Crystal  Space group  System  Theory  Remark  net μ_spin per cell [μ_B]  Largest atomic spin magnetic moment [μ_B]
tetragonal Y₂CaSe₄  I4₁/amd  Zr at the Y position (ZrY), site fraction 1/8  PBE  doubtful: the moment doesn't fit the electron count, so bands are partly filled on this k-mesh  0.778  0.384
cubic TiPtSi  F4̄3m  Co at the Pt position (CoPt), site fraction 1/8  PBE  doubtful: the moment doesn't fit the electron count, so bands are partly filled on this k-mesh  0.610  0.062
ZrS₂  -  neutral Zr vacancy (VZr) in a sheet, supercell of 36 atoms at an in-plane biaxial strain of -0.75%  r2SCAN  doubtful: the moment doesn't fit the electron count, so bands are partly filled on this k-mesh  3  0.318
monoclinic Na₂Cu₂TeO₆  C2/m  Ta at the Te position (TaTe), site fraction 1/4  HSE06  -  1  0.734
vacancy-ordered double perovskite Cs₂SnCl₆  -  Al at the Sn position (AlSn), site fraction 1/4  r2SCAN  -  1  0.117
β-NaS  P63/mmc  neutral S-on-Na antisite (site 2 of 2), 32-atom cell  PBE+D3(BJ)  -  0.998  0.187
MgZnO2  R-3m  neutral Mg vacancy, 28-atom cell  PBE  doubtful: the moment doesn't fit the electron count, so bands are partly filled on this k-mesh  1.81  0.104
monoclinic ordered Ge₁.₅Si₁.₅N₄  C2  neutral Ge vacancy (VGe) (site 2 of 2), supercell size: 28 atoms  PBEsol  -  4  0.434